Compound & System & Functional & Remark & O K-edge onset energy relative to that of the same atom in the defect-free cell [eV] & O K-edge XAS centroid shift vs. the same atom in the defect-free structure [eV] \\
\hline
amorphous InGaZnO4 (cooled at 270 K/ps) & O atom (neighbours Zn at 1.99 Å (which has 3 O), Ga at 1.99 Å (5 O), Ga at 2.05 Å (5 O), In at 2.20 Å (6 O); 2.74 Å from the defect) at an O vacancy (charge 0; the missing O was bonded to 1 Ga and 2 Zn; nearest metals Ga at 1.5 Å, Zn at 1.7 Å, Zn at 1.9 Å, Ga at 2.7 Å and Ga at 2.7 Å) & LAK with a full core hole on r2SCAN geometries & such values missed their lab check; a learned potential made the glass; includes a lasting rearrangement of the glass & 0.22 & -0.38 \\
amorphous ternary oxide containing gallium and zinc in a mole ratio of 2 to 1 & O atom (of a hydroxyl; neighbours Ga at 1.88 Å (which has 4 O), Ga at 1.93 Å (5 O); H at 0.973 Å; 0.97 Å from the defect) at interstitial H (charge +1; as a hydroxyl; nearest metals Ga at 2.5 Å, Ga at 2.6 Å, Ga at 2.7 Å, Zn at 2.9 Å and Ga at 2.9 Å) & LAK with a full core hole on r2SCAN geometries & such values missed their lab check; a learned potential made the glass; includes a lasting rearrangement of the glass & 1.38 & 0.75 \\
amorphous In-Ga oxide (In:Ga = 1:5) & O atom (of a hydroxyl; neighbours Ga at 2.10 Å (which has 6 O), In at 2.13 Å (6 O), In at 2.33 Å (5 O); H at 0.980 Å; 0.98 Å from the defect) at interstitial H (charge +1; as a hydroxyl; nearest metals Ga at 2.3 Å, In at 2.4 Å, Ga at 2.5 Å, In at 2.7 Å and Ga at 2.8 Å) & r2SCAN with a full core hole & such values missed their lab check; a learned potential made the glass & 2.20 & 0.85 \\
amorphous In-Zn oxide (In:Zn = 5:1) & O atom (neighbours Zn at 2.05 Å (which has 5 O), In at 2.14 Å (5 O), In at 2.17 Å (6 O), In at 2.17 Å (5 O); 3.39 Å from the defect) at an O vacancy (charge +2; the missing O was bonded to 3 In and 1 Zn; nearest metals Zn at 1.3 Å, In at 2.3 Å, In at 2.4 Å, In at 2.9 Å and Zn at 3.2 Å) & LAK with a full core hole on r2SCAN geometries & such values missed their lab check; a learned potential made the glass; includes a lasting rearrangement of the glass & -0.29 & -0.07 \\